At the GGA-PBEsol level, the calcium tin copper arsenide Ca₃Sn₂Cu₂As₄ in P-3m1, trigonal shows a bulk elastic modulus of 51 GPa.